According to HSE06, Ru on the B site in BN (F-43m) (charge state +1) (remark: from a small supercell, whose images affect the defect strongly) has a diagonal element of the isotropic on-site force-constant matrix of Ru of 39.6 eV/Å².